DFT results

- Ti2MoWGe4Si4 (C2): r²SCAN+rVV10 (remark: doubtful: it includes the strain energy of another functional's geometry) energy relative to the composition-weighted average of TiMoGe2Si2 and TiWGe2Si2 in their C2 forms -0.204 meV atom⁻¹